At the r2SCAN meta-GGA level, SrZn2(AsO4)2 (space group P21/c) shows a V<sub>zz</sub>(Sr) of -4.53 ×10²¹ V/m², a Sr quadrupolar asymmetry parameter η<sub>Q</sub> of 0.58, a magnitude of the Sr quadrupole coupling constant of 33.4 MHz and a highest Sr NQR frequency of 5.42 MHz.